Crystal	Space group	Theory	Remark	Energy of mixing from Lu3TaO7 and Sc3TaO7 in the C2221 structure [meV/atom]
TaSc2LuO7	C222_1, No. 20	WC	doubtful: it includes the strain energy of another functional's geometry	-31.64